Computed values

compound & symmetry & method & volume [Å³/atom] \\
\hline
NbW2Ir3 & P4/mmm & DFT-r2SCAN & 15.2 \\